Calculated properties

1. the gas-phase reaction Al(CH3CH(CH3)O)(CH3)2 + SiH3OSiOSiH3 → Al(Si(CH3)(OSiH3)2)(CH3CH(CH3)O)(CH3), second reactant: a molecular model of a twofold Si, which is a silylene; surface modeled: silica: transition-state theory with Eckart tunneling on PW6B95-D3(BJ)//ωB97X-D3(BJ) (remark: not checked against measurements; overstated, as the saddle lies below the reactants) log₁₀ of the rate coefficient in cm³ molecule⁻¹ s⁻¹ at 100 °C in the high-pressure limit -12.4, log₁₀ of the rate coefficient in cm³ molecule⁻¹ s⁻¹ at 200 °C in the high-pressure limit -13.3, log₁₀ of the rate coefficient in cm³ molecule⁻¹ s⁻¹ at 300 °C in the high-pressure limit -13.9, log₁₀ of the rate coefficient in cm³ molecule⁻¹ s⁻¹ at 400 °C in the high-pressure limit -14.3
2. gas-phase reaction MoH2Cp2 + cyclo[OSiH2OSiH2] → MoH(OSiH2OSiH3)Cp2, second reactant: a molecular model of a siloxane ring of two Si; surface modeled: silica: transition-state theory with Eckart tunneling on PW6B95-D3(BJ)//ωB97X-D3(BJ) (remark: not checked against measurements) log₁₀ of the rate coefficient in cm³ molecule⁻¹ s⁻¹ at 100 °C in the high-pressure limit -33.5, log₁₀ of the rate coefficient in cm³ molecule⁻¹ s⁻¹ at 200 °C in the high-pressure limit -29.4, log₁₀ of the rate coefficient in cm³ molecule⁻¹ s⁻¹ at 300 °C in the high-pressure limit -26.7, log₁₀ of the rate coefficient in cm³ molecule⁻¹ s⁻¹ at 400 °C in the high-pressure limit -24.8
3. gas-phase ligand exchange Rh(acac)3 + AlH3 → RhH(acac)2 + AlH2(acac), acac: acetylacetonate: transition-state theory with Eckart tunneling on r²SCAN-D4//ωB97X-D3(BJ) (remark: not checked against measurements) log₁₀ of the rate coefficient in cm³ molecule⁻¹ s⁻¹ at 100 °C in the high-pressure limit -18.1, log₁₀ of the rate coefficient in cm³ molecule⁻¹ s⁻¹ at 200 °C in the high-pressure limit -17.0, log₁₀ of the rate coefficient in cm³ molecule⁻¹ s⁻¹ at 300 °C in the high-pressure limit -16.2, log₁₀ of the rate coefficient in cm³ molecule⁻¹ s⁻¹ at 400 °C in the high-pressure limit -15.7
4. the gas-phase reaction SiCl3(CH2CH2CH3) + Si(OCH3)(OSiH3)3 → SiCl2(OCH3)(CH2CH2CH3) + SiCl(OSiH3)3, second reactant: a molecular model of a methoxy group; surface modeled: silica: transition-state theory with Eckart tunneling on PW6B95-D3(BJ)//ωB97X-D3(BJ) (remark: not checked against measurements; part of the path wasn't followed, so the barrier may be higher) log₁₀ of the rate coefficient in cm³ molecule⁻¹ s⁻¹ at 100 °C in the high-pressure limit -31.2, log₁₀ of the rate coefficient in cm³ molecule⁻¹ s⁻¹ at 200 °C in the high-pressure limit -28.5, log₁₀ of the rate coefficient in cm³ molecule⁻¹ s⁻¹ at 300 °C in the high-pressure limit -26.6, log₁₀ of the rate coefficient in cm³ molecule⁻¹ s⁻¹ at 400 °C in the high-pressure limit -25.3
5. addition MoOCl4(g) + HCl(g) → Mo(OH)Cl5(g): transition-state theory with Eckart tunneling on r²SCAN-D4//ωB97X-D3(BJ) (remark: not checked against measurements; may be far slower at low pressure) log₁₀ of the rate coefficient in cm³ molecule⁻¹ s⁻¹ at 100 °C in the high-pressure limit -25.0, log₁₀ of the rate coefficient in cm³ molecule⁻¹ s⁻¹ at 200 °C in the high-pressure limit -22.6, log₁₀ of the rate coefficient in cm³ molecule⁻¹ s⁻¹ at 300 °C in the high-pressure limit -20.9, log₁₀ of the rate coefficient in cm³ molecule⁻¹ s⁻¹ at 400 °C in the high-pressure limit -19.7
6. oxygen atom transfer between Ru(C6H6) and N2O to give RuO(C6H6) and N2 in the gas phase: transition-state theory with Eckart tunneling on CCSD(T)//ωB97X-D3(BJ) (ωB97X-V for some structures) (remark: the same calculation in ωB97M-V missed its lab check on rates; needs a change of spin, so may be far slower; overstated, as the saddle lies below the reactants; a path in another spin may be far faster; its basis overbinds saddles with such heavy atoms, so the barrier is probably too low) log₁₀ k∞ at 100 °C (singlet PES, k∞ in cm³ molec⁻¹ s⁻¹) -9.7, log₁₀ k∞ at 200 °C (singlet PES, k∞ in cm³ molec⁻¹ s⁻¹) -10.4, log₁₀ k∞ at 300 °C (singlet PES, k∞ in cm³ molec⁻¹ s⁻¹) -11.0, log₁₀ k∞ at 400 °C (singlet PES, k∞ in cm³ molec⁻¹ s⁻¹) -11.4
7. TiCl4 + Si2Cl6 → Ti(SiCl3)Cl3 + SiCl4 (silylation, gas phase): transition-state theory with Eckart tunneling on PBE0-D3(BJ)//ωB97X-D3(BJ) (remark: not checked against measurements) log₁₀ of the rate coefficient in cm³ molecule⁻¹ s⁻¹ at 100 °C in the high-pressure limit -45.3, log₁₀ of the rate coefficient in cm³ molecule⁻¹ s⁻¹ at 200 °C in the high-pressure limit -39.0, log₁₀ of the rate coefficient in cm³ molecule⁻¹ s⁻¹ at 300 °C in the high-pressure limit -34.8, log₁₀ of the rate coefficient in cm³ molecule⁻¹ s⁻¹ at 400 °C in the high-pressure limit -31.8
8. gas-phase reaction HfCp2Cl2 + B(OH)(OSiH3)2 → Hf(OB(OSiH3)2)CpCl2 + CpH, second reactant: a molecular model of boron's hydroxyl; surface modeled: silica: transition-state theory with Eckart tunneling on ωB97M-V//ωB97X-D3(BJ) (remark: not checked against measurements; part of the path wasn't followed, so the barrier may be higher) log₁₀ of the rate coefficient in cm³ molecule⁻¹ s⁻¹ at 100 °C in the high-pressure limit -26.1, log₁₀ of the rate coefficient in cm³ molecule⁻¹ s⁻¹ at 200 °C in the high-pressure limit -24.1, log₁₀ of the rate coefficient in cm³ molecule⁻¹ s⁻¹ at 300 °C in the high-pressure limit -22.8, log₁₀ of the rate coefficient in cm³ molecule⁻¹ s⁻¹ at 400 °C in the high-pressure limit -21.8
9. gas-phase reaction Ru(C2H5)Cp(CO) + Si(OH)(CH3)(OSiH3)2 → RuH(OSi(CH3)(OSiH3)2)(C2H5)Cp(CO), second reactant: a molecular model of a silanol beside a methyl; surface modeled: a low-k organosilicate: transition-state theory with Eckart tunneling on r²SCAN-D4//ωB97X-D3(BJ) (remark: not checked against measurements) log₁₀ of the rate coefficient in cm³ molecule⁻¹ s⁻¹ at 100 °C in the high-pressure limit -24.3, log₁₀ of the rate coefficient in cm³ molecule⁻¹ s⁻¹ at 200 °C in the high-pressure limit -22.9, log₁₀ of the rate coefficient in cm³ molecule⁻¹ s⁻¹ at 300 °C in the high-pressure limit -21.8, log₁₀ of the rate coefficient in cm³ molecule⁻¹ s⁻¹ at 400 °C in the high-pressure limit -21.1
10. gas-phase reaction Si(CH3)3(N(CH3)2) + Si(OCH3)(OSiH3)3 → Si(CH3)3(OSi(OSiH3)3) + N(CH3)3, second reactant: a molecular model of a methoxy group; surface modeled: silica: transition-state theory with Eckart tunneling on PBE0-D3(BJ)//ωB97X-D3(BJ) (remark: not checked against measurements) log₁₀ of the rate coefficient in cm³ molecule⁻¹ s⁻¹ at 100 °C in the high-pressure limit -55.0, log₁₀ of the rate coefficient in cm³ molecule⁻¹ s⁻¹ at 200 °C in the high-pressure limit -47.2, log₁₀ of the rate coefficient in cm³ molecule⁻¹ s⁻¹ at 300 °C in the high-pressure limit -42.0, log₁₀ of the rate coefficient in cm³ molecule⁻¹ s⁻¹ at 400 °C in the high-pressure limit -38.4
11. the gas-phase ligand exchange Ni(CH2CHCH2)Cp + SiH3N(CH3)2 → Ni(N(CH3)2)Cp + SiH3CH2CHCH2: transition-state theory with Eckart tunneling on PBE0-D3(BJ)//ωB97X-D3(BJ) (remark: not checked against measurements; needs a change of spin, so may be far slower) log10(k∞/cm³ molecule⁻¹ s⁻¹) at 100 °C on the triplet surface -30.2, log10(k∞/cm³ molecule⁻¹ s⁻¹) at 200 °C on the triplet surface -27.1, log10(k∞/cm³ molecule⁻¹ s⁻¹) at 300 °C on the triplet surface -25.1, log10(k∞/cm³ molecule⁻¹ s⁻¹) at 400 °C on the triplet surface -23.6
12. gas-phase activation of CH4 by Rh(acac)(CO) to give the oxidative-addition product RhH(acac)(CH3)(CO), acac: acetylacetonate: transition-state theory with Eckart tunneling on PW6B95-D3(BJ)//ωB97X-D3(BJ) (remark: the same calculation in ωB97M-V missed its lab check on rates; overstated, as the saddle lies below the reactants; may be far slower at low pressure) log₁₀ of the rate coefficient in cm³ molecule⁻¹ s⁻¹ at 100 °C in the high-pressure limit -12.1, log₁₀ of the rate coefficient in cm³ molecule⁻¹ s⁻¹ at 200 °C in the high-pressure limit -12.3, log₁₀ of the rate coefficient in cm³ molecule⁻¹ s⁻¹ at 300 °C in the high-pressure limit -12.4, log₁₀ of the rate coefficient in cm³ molecule⁻¹ s⁻¹ at 400 °C in the high-pressure limit -12.4
13. gas-phase abstraction pathway from SiH2Cl2 + SiCl3 to SiH2Cl + SiCl4: transition-state theory with Eckart tunneling on PW6B95-D3(BJ)//ωB97X-D3(BJ) log₁₀ of the rate coefficient in cm³ molecule⁻¹ s⁻¹ at 100 °C in the high-pressure limit -22.6, log₁₀ of the rate coefficient in cm³ molecule⁻¹ s⁻¹ at 200 °C in the high-pressure limit -20.7, log₁₀ of the rate coefficient in cm³ molecule⁻¹ s⁻¹ at 300 °C in the high-pressure limit -19.4, log₁₀ of the rate coefficient in cm³ molecule⁻¹ s⁻¹ at 400 °C in the high-pressure limit -18.5
14. the gas-phase protolysis Ir(acac)(CO)2 + HN(CH3)2 → Ir(N(CH3)2)(CO)2 + Hacac, Hacac: acetylacetone (enol), acac: acetylacetonate: transition-state theory with Eckart tunneling on ωB97M-V//ωB97X-D3(BJ) (remark: this method missed its lab check on rates; a lower saddle may exist) log₁₀ of the rate coefficient in cm³ molecule⁻¹ s⁻¹ at 100 °C in the high-pressure limit -28.4, log₁₀ of the rate coefficient in cm³ molecule⁻¹ s⁻¹ at 200 °C in the high-pressure limit -25.5, log₁₀ of the rate coefficient in cm³ molecule⁻¹ s⁻¹ at 300 °C in the high-pressure limit -23.6, log₁₀ of the rate coefficient in cm³ molecule⁻¹ s⁻¹ at 400 °C in the high-pressure limit -22.3
15. gas-phase reaction MoCp2 + HOSiH2OSiH2OH → MoH(OSiH2OSiH2OH)Cp2, second reactant: a molecular model of a pair of neighbouring silanols; surface modeled: silica: transition-state theory with Eckart tunneling on PBE0-D3(BJ)//ωB97X-D3(BJ) (remark: not checked against measurements; a proton relay through the neighboring OH wasn't searched, and can be far lower; needs a change of spin, so may be far slower) log₁₀ k∞ at 100 °C (singlet PES, k∞ in cm³ molec⁻¹ s⁻¹) -18.2, log₁₀ k∞ at 200 °C (singlet PES, k∞ in cm³ molec⁻¹ s⁻¹) -18.0, log₁₀ k∞ at 300 °C (singlet PES, k∞ in cm³ molec⁻¹ s⁻¹) -17.9, log₁₀ k∞ at 400 °C (singlet PES, k∞ in cm³ molec⁻¹ s⁻¹) -17.8
16. oxygen atom transfer between WOCl4 and CO to give WCl4 and CO2 in the gas phase: transition-state theory with Eckart tunneling on PW6B95-D3(BJ)//ωB97X-D3(BJ) (remark: the same calculation in ωB97M-V missed its lab check on rates; part of the path wasn't followed, so the barrier may be higher; needs a change of spin, so may be far slower; a far lower saddle may exist; strong spin-orbit coupling is left out) log₁₀ k∞ at 100 °C (singlet PES, k∞ in cm³ molec⁻¹ s⁻¹) -34.7, log₁₀ k∞ at 200 °C (singlet PES, k∞ in cm³ molec⁻¹ s⁻¹) -30.2, log₁₀ k∞ at 300 °C (singlet PES, k∞ in cm³ molec⁻¹ s⁻¹) -27.3, log₁₀ k∞ at 400 °C (singlet PES, k∞ in cm³ molec⁻¹ s⁻¹) -25.2